Task: estimate the transition-state theory on r2SCAN-D4//PBE0-D3(BJ) result for the gas-phase reaction Si(NCO)4 + NH3 → Si(NCO)3(NH2) + HNCO (remark: not checked against measurements; the barrier from the reactants' complex may be much higher).
Answer: log10 of the pseudo-first-order rate constant in s⁻¹ at 100 Pa of co-reactant and 200 °C -9.3, log10 of the pseudo-first-order rate constant in s⁻¹ at 100 Pa of co-reactant and 300 °C -7.3 and log10 of the pseudo-first-order rate constant in s⁻¹ at 100 Pa of co-reactant and 400 °C -6.0

Task: estimate the r2SCAN+rVV10//rev-vdW-DF2 result for Al(CH3CH(CH3)O)(CH3)2 adsorbed on the aluminum-terminated (110) surface of γ-phase TiAl (remark: the same calculation in rev-vdW-DF2 missed its lab check on binding energies; the slab's lower magnetic state isn't used).
Answer: ΔG_ads (harmonic approximation, 200 °C, 10 Pa) -0.62 eV, ΔG_ads (harmonic approximation, 300 °C, 10 Pa) -0.31 eV and ΔG_ads (harmonic approximation, 400 °C, 10 Pa) 0.00 eV

Task: estimate the r2SCAN with semicore states result for a Zn atom (bonded to 4 O at 1.86 to 2.06 Å) in amorphous gallium-zinc oxide (5:1 Ga:Zn) (melt-quench model no. 2, without defects) (remark: such values missed their lab check; a learned potential made the glass).
Answer: nuclear quadrupole coupling constant C_Q of ⁶⁷Zn 24.6 MHz

Task: estimate the r2SCAN with semicore states result for an O atom (bonded to 1 In, 1 Ga and 2 Zn at 1.88 to 2.26 Å) in amorphous In-Ga-Zn oxide (In:Ga:Zn = 1:1:2) (defect-free, quenched sample 6) (remark: such values missed their lab check; a learned potential made the glass).
Answer: nuclear quadrupole coupling constant C_Q of ¹⁷O 2.58 MHz

Q: What does LAK on r2SCAN geometries give for an O atom (bonded to 1 In, 1 Ga and 1 Zn; 2.49 Å from the defect) at interstitial H (charge -1; as H on metal; nearest metals In at 1.7 Å, Ga at 2.4 Å, In at 2.6 Å, In at 3.1 Å and In at 3.2 Å) in amorphous-phase InGaZnO4 (remark: such values missed their lab check; a learned potential made the glass; usually not the lowest form at this charge)?
A: The nuclear quadrupole coupling constant C_Q of ¹⁷O is 4.28 MHz.

Task: estimate the harmonic transition-state theory on r2SCAN+rVV10//rev-vdW-DF2 result for the reaction CHCHC(C)O* + O* → CCHC(C)O* + OH* on Mo(321) (remark: the same calculation in rev-vdW-DF2 missed its lab check on barriers).
Answer: log10(kf/s⁻¹) at 200 °C, per site at unit coverages 0.3, log10(kf/s⁻¹) at 300 °C, per site at unit coverages 2.6, log10(kf/s⁻¹) at 400 °C, per site at unit coverages 4.2 and log10 of the reverse rate constant in s⁻¹ at 300 °C, per site at unit coverages 6.2

Q: What does ωB97M-V//ωB97X-D3(BJ) give for dissociative electron ionisation of an isolated Mo(C4H6)(CO)3 molecule into Mo(C4H6)(CO)2⁺, neutral CO and 2 outgoing electrons (ligand: butadiene) (remark: not checked against measurements; far from the other functionals; a ground state's spin is unsure)?
A: The thermochemical onset at 0 K is 8.65 eV.

Q: What does DFT (PBEsol) give for the Σ9 (114)[1-10] symmetric tilt grain boundary in diamond-cubic C (remark: from thin grains and few k-points, so it can be tenths of an eV off; a lower structure may exist; the cell has a built-in field)?
A: The highest occupied level relative to the bulk VBM is -0.42 eV and the lowest unoccupied level with respect to the bulk conduction band bottom is -0.38 eV.

Q: What does RPBE//rev-vdW-DF2 give for the reaction RuO(chd)* → Ru(chd)* + O* on Ru(0001) (chd: 1,3-cyclohexadiene) (remark: this method puts whole depositions too far uphill)?
A: The surface reaction energy ΔE, each adsorbate in its own cell is -0.66 eV.

Task: estimate the r2SCAN+rVV10 result for the reaction HfCp(NMe2)3 → C11H22HfN3* + H* (by C-H scission; HfCp(NMe2)3 = (cyclopentadienyl)tris(dimethylamido)hafnium) at a full inhibitor layer of trichloro(propyl)silane (bound by Si(nPr)Cl3 → SiC3H7Cl2* + Cl*; 2.0 per nm²), less one molecule per cell, on pristine Cu(111) (simulation cell cross-section 1.48 nm²) (remark: an unconfirmed saddle; the inhibitors move aside, over an unknown barrier).
Answer: C–H distance of the forming or breaking bond in the activated complex 1.69 Å, H–Cu distance of the forming or breaking bond in the activated complex 1.73 Å and C–Cu distance of the forming or breaking bond in the activated complex 2.81 Å

Q: What does PBE0-D3(BJ)//ωB97X-D3(BJ) give for gaseous Mn(EtCp) (name: (ethylcyclopentadienyl)manganese) (remark: not checked against measurements)?
A: The EA_vert is 0.32 eV, the adiabatic electron affinity (EA_a) is 0.55 eV and the VDE (anion) is 1.03 eV.

Q: What does r2SCAN meta-GGA give for polar orthorhombic (Pca21) HfO2 ((111) film at +1% biaxial strain, single domain, axis 1 the long one and 3 along the polarization as counted from fluorite) (remark: not checked against measurements)?
A: The elastic stiffness C44 is 94 GPa, the elastic stiffness C55 is 85 GPa and the elastic stiffness C66 is 129 GPa.

Q: What does rev-vdW-DF2 give for AlCl3 adsorbed on W(110) (remark: some starts fell apart, so it may be short-lived)?
A: The closest Al(ads)–W(surf) contact is 2.69 Å, the closest Cl(ads)–W(surf) contact is 2.57 Å and the r_max(Al–Cl), adsorbate-internal bonds is 2.29 Å.

Q: What does r2SCAN with HSE06 band edges + a polaron self-interaction correction give for an Al-on-Li substitution (AlLi) in ferroelectric LiNbO3?
A: The zero-phonon transition energy for hole capture by the q = +1 defect is 4.41 eV, the relaxation energy E_rel (hole capture, initial charge +1) is 0.60 eV, the average phonon energy for hole capture in charge state +1 is 82 meV, the lower bound on the HR factor for hole capture at charge +1 is 7.2, the crossing-point barrier for nonradiative multiphonon hole capture by the center in charge state +1 is 6.13 eV and the PL FWHM (300 K, hole capture, initial charge +1) is 0.54 eV.

Q: What does transition-state theory with Eckart tunneling on PBE0-D3(BJ)//ωB97X-D3(BJ) give for the gas-phase reaction HfI4 + SiH(OSiH3)3 → Hf(Si(OSiH3)3)I3 + HI (second reactant: a molecular model of a hydride; surface modeled: silica) (remark: not checked against measurements; another of the model's groups binds in the highest saddle, which may lie too low)?
A: The log10 rate constant (cm3 molecule-1 s-1, 100 °C, high-P limit) is -39.5, the log10 rate constant (cm3 molecule-1 s-1, 200 °C, high-P limit) is -34.4, the log10 rate constant (cm3 molecule-1 s-1, 300 °C, high-P limit) is -31.0 and the log10 rate constant (cm3 molecule-1 s-1, 400 °C, high-P limit) is -28.6.

Task: estimate the r2SCAN meta-GGA result for an O atom (bonded to 1 In, 1 Ga and 1 Zn; 3.48 Å from the defect) at interstitial H (charge +1; as a hydroxyl; nearest metals Zn at 2.5 Å, Zn at 2.6 Å, In at 2.7 Å, In at 3.0 Å and Zn at 3.3 Å) in amorphous 5:1:6 indium-gallium-zinc oxide (remark: not checked against measurements; a learned potential made the glass; without the cell's charged background, about 0.2 eV higher per unit of positive charge; with the core hole its sign may differ).
Answer: initial-state O 1s core-level shift (CLS) from the mean O binding energy in the defect-free film -0.24 eV and O 1s binding energy shift in the initial-state approximation, relative to the same atom without the defect -0.08 eV

Q: What does r2SCAN+rVV10 give for an isolated slab with 6 metal-atom layers built from bulk ferroelectric Pca21 Hf0.5Zr0.5O2 in the (001) orientation (polar axis c, Hf and Zr in alternate planes, with 1 × (O added as a peroxide) on each face per 26 Å² cell, faces named by its polarization as cut) (remark: not checked against measurements; the film left that phase as it relaxed, and what it became depends on the search)?
A: The surface excess energy per unit area relative to the parent crystal and gaseous O2 at 0 K, averaged over both sides is 1.795 J/m², the formation energy relative to monoclinic P21/c bulk and gas-phase O2 at 0 K is 533.0 meV per cation and the electron potential energy in vacuum outside the positive polar surface minus that outside the negative one is 0.00 eV.

Task: estimate the PBEsol + Kubo-Greenwood result for N atoms randomly occupying interstitial sites in Ir (Fm-3m) (2.9 defects per 100 lattice sites, static lattice, directionally averaged) (remark: not checked against measurements).
Answer: ρ_res 12.6 μΩ·cm and ρ_res/c (c = defect concentration) 4.4 μΩ cm per % of sites

Q: What does HISS + transition-state theory with r2SCAN prefactors give for V_O in a-In-Ga-O (In:Ga = 1:1) (N = 180 atoms, sample 5) (remark: a learned potential made the glass; not checked against measurements)?
A: The Arrhenius activation energy of the defect diffusivity (q = +2, 100–400 °C) is 0.95 eV and the log10 of the diffusion pre-exponential factor D0 in cm²/s, charge state +2, 100 to 400 °C is -2.3.

Task: estimate the transition-state theory on optB88-vdW//r2SCAN+rVV10 result for tetrakis(dimethylamido)zirconium adsorbed on hydroxylated m-ZrO2(-111) with 4.5 bridging OH/nm² (supercell area 1.33 nm², p_gas = 10 Pa) (remark: not checked against measurements; includes a rearrangement of the surface).
Answer: log10 of the equilibrium fractional coverage of the molecular (non-dissociated) precursor state at 250 °C, ignoring its reactions 0.0

Q: What does r2SCAN meta-GGA give for interstitial C in beta-Si3N4 (P63/m) (charge -2, C1 symmetry, atom: the defect's C, with 1 N and 3 Si as neighbours)?
A: The largest principal self-force constant with all other atoms frozen is 38.6 eV/Å², the on-site force constant along the intermediate principal axis (all other atoms fixed) is 35.2 eV/Å² and the self-force constant along the softest principal axis with the rest of the lattice frozen is 20.4 eV/Å².

Q: What does HSE06 hybrid DFT give for an Al-on-Ga substitution next to a Ga vacancy defect (AlGa–VGa) in β-Ga2O3 (charge -1, spin 1, on the Ga site with 4 O at a mean 1.84 Å and the Ga site with 4 O at a mean 1.84 Å, about C2h symmetry, nucleus: Ga with 6 O at 1.92 to 2.11 Å, 3.46 Å from the atom with the most spin, mean of 2 alike) (remark: the isotropic part lacks core polarization)?
A: The gallium-69 contact hyperfine constant is -1.08 MHz and the ⁶⁹Ga anisotropic hyperfine parameter b (A∥ = a + 2b) is 0.21 MHz.

Task: estimate the r2SCAN + T-matrix and Boltzmann transport result for P on Si's site in 4H-SiC (P63mc) (4H polytype, quasi-cubic (k) Si site, charge +1, no free-carrier scattering, 1e20 defects/cm³, averaged over directions) (remark: this method missed its lab check on dopants that give free carriers; the defect's scattering is probably a little low).
Answer: κ_lat at 300 K with boundary scattering (L = 20 nm) 31.5 W m⁻¹ K⁻¹, κ_lat at 300 K with boundary scattering (L = 100 nm) 90.7 W m⁻¹ K⁻¹ and κ_lat at 300 K with boundary scattering (L = 1000 nm) 224 W m⁻¹ K⁻¹

Task: estimate the HSE06 hybrid DFT result for substitutional Cl at the O site in a-InGaZnO with In:Ga:Zn = 10:1:1 (4-fold O site, pre-defect In–O distances 2.15/2.15/2.21/2.21 Å) (remark: a learned potential made the glass; not checked against measurements; one site in one model).
Answer: reaction energy for filling the oxygen vacancy with ½Cl2 (charge state 0 → +1, Fermi level at the CBM, negative if favorable) -1.06 eV and reaction energy for filling the oxygen vacancy with ½Cl2 (charge state +2 → +1, Fermi level at the CBM, negative if favorable) -1.36 eV

Task: estimate the TASK on r2SCAN geometries result for Ge (Fd-3m) doped with 1.85 at.% substitutional As (8.1×10²⁰ cm⁻³) (periodic dopants in charge state q = 0, undoped lattice parameters from r2SCAN, w/o SOC, CB edge taken as Ec(L)) (remark: not checked against measurements; the sampled k-points may miss some valleys).
Answer: Fermi energy above the conduction band edge for jellium doping of the pure host to the same electron density 0.451 eV

Q: What does scalar-relativistic CCSD(T) give for an isolated pair of neutral Nb and I atoms (lowest electronic state found, relative to the separate atoms) (remark: not checked against measurements)?
A: The interatomic potential at 0.35 Å is 8452.7 eV, the interatomic potential at 0.4 Å is 5805.4 eV, the interatomic potential at 0.45 Å is 4173.1 eV, the interatomic potential at 0.5 Å is 3106.8 eV, the interatomic potential at 0.6 Å is 1794.8 eV and the interatomic potential at 0.7 Å is 1044.6 eV.

Q: What does HSE06 (relaxed in HSE06) + transition-state theory with r2SCAN prefactors give for H_i in amorphous In2O3 (N = 180 atoms, sample 3) (remark: a learned potential made the glass; the activation energy is too high, to judge by measurements)?
A: The log10 diffusion coefficient (cm²/s) of the defect with charge +1 at T = 100 °C is -18.5, the log10 diffusion coefficient (cm²/s) of the defect with charge +1 at T = 200 °C is -15.0, the log10 diffusion coefficient (cm²/s) of the defect with charge +1 at T = 300 °C is -12.6 and the log10 diffusion coefficient (cm²/s) of the defect with charge +1 at T = 400 °C is -11.0.

Task: estimate the rev-vdW-DF2//r2SCAN+rVV10 result for butanoic acid adsorbed on clean (100)-oriented TiN surface (simulation cell cross-section 1.16 nm²) (remark: not checked against measurements).
Answer: energy change on adsorption of the intact molecule (negative if bound) -1.14 eV

Task: estimate the HSE06+D3(BJ)//r2SCAN+rVV10 result for a single Pt adatom on monolayer MoS2 (unreacted with the surface) (remark: the same calculation in r2SCAN+rVV10 missed its lab check).
Answer: −E_ads, relative to the free atom (positive for stable adsorption) 3.00 eV

Task: estimate the RPBE//rev-vdW-DF2 result for N(CH3)2/RhAl(110), Al/Rh-terminated surface (cell cross-section 1.01 nm^2) (remark: not checked against measurements; at best metastable in rev-vdW-DF2; a forced packing, past saturation; may be far too high, as forms that rebuild the surface were set aside).
Answer: average formation energy per adsorbate at a coverage of 7.9 nm⁻², relative to gas-phase CH4, NH3 and H2 4.84 eV

Q: What does r2SCAN-D4/SMD//B3LYP-D4 give for the Si(SiH3)F2-H + HO2⁻ reaction (aqueous Si-H oxidation, cluster model of Si) (3 additional explicit water molecules, 1 M etchant, stepwise oxidation, alternative to the lowest pathway found) (remark: this method missed its lab check; rough, as a constrained structure stands in for a saddle)?
A: The Δ‡G at 25 °C (greatest increase from the reactants or any preceding local minimum) is 20.1 kJ mol⁻¹.

Q: What does RPBE give for the Al vacancy on Al/Y-terminated C15 Al2Y(110) (most stable termination, unreconstructed) (remark: the same calculation in r2SCAN missed its lab check on pure metals' adatoms; its lowest form is Y vacancy plus Y on Al's site; uses lower magnetic states in which it wasn't relaxed; this ideal face wouldn't be stable in equilibrium)?
A: The migration barrier along [-110] is 0.93 eV, the activation energy for diffusion along [-110] (formation + migration), stoichiometric crystal at 300 °C is 1.40 eV and the E_saddle (along [-110], relative to the unreconstructed defect) is 0.64 eV.